First-principles data

| crystal | symmetry | method | theoretical density [g/cm^3] | mean nearest-neighbor separation [Å] | cell parameter a [Å] | lattice constant b [Å] | unit-cell parameter c [Å] | ⟨d⟩ from the Ag site to its 12 NNs [Å] |
|---|---|---|---|---|---|---|---|---|
| NiAg3 | Pmmm | DFT (r2SCAN) | 10.23 | 2.726 | 2.871 | 3.658 | 5.909 | 2.822 |